Computed values

[r2SCAN (on a learned potential's structures, which DFT didn't relax again where its forces were small, with any size correction from that potential's own relaxations)] scheelite calcium tungstate: activation barrier for interstitial hydrogen migration in three dimensions = 0.531 eV
[r2SCAN (on a learned potential's structures, which DFT didn't relax again where its forces were small, with any size correction from that potential's own relaxations)] intermetallic Sc4TiCo5 (P4/mmm, no. 123): activation barrier for interstitial hydrogen migration in three dimensions = 0.949 eV
[r2SCAN (on a learned potential's structures, which DFT didn't relax again where its forces were small, with any size correction from that potential's own relaxations)] ScCo (Pm-3m): activation barrier for interstitial hydrogen migration in three dimensions = 0.791 eV